Calculated properties

We ran MEAM (force field) on the (10-11) surface of PtCu6 (R-3m) (10.4 Å thick layer) and found that its surface formation energy is 1.2 J/m². When a Zn-on-Al substitution (site 3 of 4) in GaAl2N2As (P3m1) (1 out of 16) is calculated with optB86b-vdW (remark: doubtful: it includes the strain energy of another functional's geometry), the substitution energy is 1.0 eV. When the (100) surface of MgAgCu2 (I4/mmm) (9.6 Å thick layer) is calculated with GGA-PBEsol, the surface formation energy is 1.3 J/m². We ran DFT-LDA on the (100) surface of SrMg2InGe (I4mm) (9.1 Å film) and found that its work function is 3.6 eV. We ran r2SCAN+D3(BJ) on a sheet of GeAsSe (C2/m) (3 layers) and found that its cleaving energy is 0.4 J/m². When the (100) surface of MgSc2Sn2 (P4/mbm) (11.1 Å film) is calculated with GGA-PBEsol, the work function is 3.4 eV. We ran r2SCAN meta-GGA on a neutral La vacancy (14-fold site) in La3Rh2 (R-3) (30-atom simulation cell, Rh-rich chemical potentials) and found that its energy of formation is -0.4 eV. We ran MS-PBEl on a neutral As vacancy (next to 3 Ga and 1 In) in In2Ga3As3Sb2 (Cm) (30-atom cell, from the pure elements) (remark: doubtful: it includes the strain energy of another functional's geometry) and found that its energy of formation is 2.5 eV. We ran WC on neutral Ag on the Ba site in BaAgO2 (P4/mmm) (32-atom supercell, elemental reference states) (remark: doubtful: it includes the strain energy of another functional's geometry) and found that its energy of formation is 7.5 eV. We ran HSE06 hybrid DFT on a neutral Al vacancy in NbRuNiAl (I-4m2) (32-atom simulation cell) and found that its average DOS within approximately ±0.4 eV of the Fermi level is 0.361 states/eV per atom. We ran vdW-DF on P substituting for N (4-fold site) in Nb4N5 (I4/m) (5% P) and found that its average DOS within approximately ±0.4 eV of the Fermi level is 0.293 states/eV per atom. When the (010) surface of YPd6Zn5 (Cmmm) (6.2 Å film) is calculated with SOGGA, the average DOS within approximately ±0.2 eV of the Fermi level is 0.442 states/eV per atom. When FeCoPt4Ni6 (Immm) is calculated with r2SCAN meta-GGA, the volume is 12 Å³/atom. When ordered SrSe0.8Te0.2 (I4/m) is calculated with HSE06 hybrid DFT, the theoretical smallest valence-to-conduction band gap at the same k-point is 3.260 eV. We ran r2SCAN meta-GGA on WCoRh7 (Fmm2) and found that its average DOS within approximately ±0.4 eV of the Fermi level is 0.975 states/eV per atom, its spin polarisation in the vicinity of the Fermi level is 0.69 % and its max. atomic spin moment ms is 1.853 μB. When the (110) surface of NiCu4 (I4/m) (11.9 Å thick layer) is calculated with HSE06 hybrid DFT, the work function is 4.2 eV. We ran HLE17 on the (100) surface of ordered CsCl0.75Br0.25 (I4/mmm) (3.5 Å thick layer) and found that its conduction band minimum below the vacuum level is 1.4 eV. When the (110) surface of MgZrCo2 (Fm-3m) (6.5 Å thick layer) is calculated with r2SCAN meta-GGA, the surface formation energy is 2.1 J/m². We ran r2SCAN+rVV10+SOC on an Ag-on-In substitution in Rh2PtIn (I4/mmm) (1 out of 8) and found that its average DOS within approximately ±0.4 eV of the Fermi level is 1.027 states/eV per atom. When the (101) surface of TlSe-type TlInTe2 (I4/mcm) (8.1 Å thick layer) is calculated with GGA-PBEsol, the conduction band minimum below the vacuum level is 4.0 eV. When ScAs (P63/mmc) is calculated with rSCAN, the average DOS within approximately ±0.4 eV of the Fermi level is 0.129 states/eV per atom. We ran optB88-vdW on MgRh2In (P4/mmm) and found that its average DOS within approximately ±0.4 eV of the Fermi level is 0.359 states/eV per atom. We ran GGA-PBEsol on the (100) surface of BaGaSbF (P4/nmm) (7.2 Å thick layer) (remark: doubtful) and found that its average DOS within approximately ±0.2 eV of the Fermi level is 0.215 states/eV per atom. We ran PET-OMat-S (machine-learned potential) on NaAgC2 (P4/mmm) and found that its volume is 19 Å³/atom.